{"compound": "ordered In0.5Al0.5BP2", "space_group": "R3m", "method": "r²SCAN", "remark": "doubtful: the average over energy may be far from the value at the Fermi level itself, and can even change the other way", "density of states within about 0.4 eV of the Fermi energy [states/eV per atom]": 0.052}
{"compound": "1T-TaSe2", "space_group": "P-3m1", "system": "P_{Se}, biaxial ε∥ = -3% on (0001), 25% P", "method": "rev-vdW-DF2", "density of states within about 0.4 eV of the Fermi energy [states/eV per atom]": 0.443}
{"compound": "NiSi2", "space_group": "Fm-3m", "system": "Fe substituting for Ni, 1 in 16", "method": "LDA", "remark": "doubtful", "density of states within about 0.4 eV of the Fermi energy [states/eV per atom]": 0.294}
{"compound": "ordered MoTaS3.5Se0.5", "space_group": "P3m1", "system": "Cl_{S} (site 7 of 7), 1 out of 21", "method": "PBE+D3(BJ)", "remark": "doubtful", "density of states within about 0.4 eV of the Fermi energy [states/eV per atom]": 0.302}
{"compound": "ordered Hf0.5Ti0.5Si", "space_group": "Pmn2_1", "system": "Zr_{Ti}, doped with 25% zirconium", "method": "MS2", "density of states within about 0.4 eV of the Fermi energy [states/eV per atom]": 0.305}
{"compound": "CeIr3", "space_group": "R-3m", "method": "WC", "remark": "doubtful: the average over energy may be far from the value at the Fermi level itself, and can even change the other way", "density of states within about 0.4 eV of the Fermi energy [states/eV per atom]": 1.534}
{"compound": "epsilon-Ti2N", "space_group": "P4_2/mnm", "system": "neutral V_{N}, 24 atoms/cell", "method": "PBE", "density of states within about 0.4 eV of the Fermi energy [states/eV per atom]": 0.640}
{"compound": "Ru4IrCu3Al6", "space_group": "Amm2", "method": "rSCAN", "density of states within about 0.4 eV of the Fermi energy [states/eV per atom]": 0.456}
{"compound": "ordered Hf0.5Zr0.5Br1.5Cl1.5", "space_group": "P31m", "method": "PBE+D3(BJ)", "remark": "doubtful", "density of states within about 0.4 eV of the Fermi energy [states/eV per atom]": 0.306}
{"compound": "YB6", "space_group": "Pm-3m", "system": "neutral Y_{i}, 28 atoms/cell", "method": "r²SCAN", "density of states within about 0.4 eV of the Fermi energy [states/eV per atom]": 0.160}
{"compound": "CoNi3Si2", "space_group": "P21/m", "method": "PBE", "density of states within about 0.4 eV of the Fermi energy [states/eV per atom]": 0.511}
{"compound": "MoW2N3", "space_group": "R32", "system": "neutral V_{Mo}, 24 atoms/cell", "method": "PBEsol", "density of states within about 0.4 eV of the Fermi energy [states/eV per atom]": 0.420}
{"compound": "ordered Zr0.5Ti0.5SSe", "space_group": "Pm", "system": "Cl_{S} (next to 1 Ti and 2 Zr), 1 out of 8", "method": "LDA", "density of states within about 0.4 eV of the Fermi energy [states/eV per atom]": 0.243}
{"compound": "AuAg", "space_group": "R-3m", "method": "LDA", "density of states within about 0.4 eV of the Fermi energy [states/eV per atom]": 0.278}
{"compound": "ordered Al0.75In0.25", "space_group": "Pm-3m", "method": "r²SCAN", "density of states within about 0.4 eV of the Fermi energy [states/eV per atom]": 0.417}
{"compound": "CoNi3Si4", "space_group": "Pm", "system": "neutral Co_{Si} (site 1 of 4), 32 atoms/cell", "method": "r²SCAN", "density of states within about 0.4 eV of the Fermi energy [states/eV per atom]": 0.321, "spin polarization near the Fermi level [%]": -11.07, "total spin magnetic moment of the cell [μB]": 2.434, "highest spin magnetic moment among all atomic sites [μB]": 1.886}